Calculated properties

compound & space group & theory & max. EO coefficient rij [pm/V] & maximum electro-optic figure of merit n³r [pm/V] & maximum electro-optic figure of merit n³r/ε (ε along the field) [pm/V] \\
\hline
MgHgCd2Se4 & #121 & r²SCAN and r²SCAN+rVV10 & 7.24 & 119 & 10.4 \\
CuAlCl4 & #33 & r²SCAN and r²SCAN+rVV10 & 0.79 & 4.20 & 0.93 \\
BiAsS3 & Pnma & r²SCAN+rVV10 & 0.00 & 0.00 & 0.00 \\
CaSb2F12 & #5 & r²SCAN and r²SCAN+rVV10 & 0.68 & 2.03 & 0.48 \\
CaCu2SnS4 & #121 & r2SCAN meta-GGA & 4.99 & 95.2 & 9.71 \\
BaSn2O2(OH)2 & #11 & r²SCAN+rVV10 & 0.00 & 0.00 & 0.00 \\
CuPt-ordered Ga0.5Al0.5As & #160 & r2SCAN meta-GGA & 2.11 & 65.1 & 5.51 \\
alpha-Si3N4 & P31c & r2SCAN meta-GGA & 0.14 & 1.09 & 0.14 \\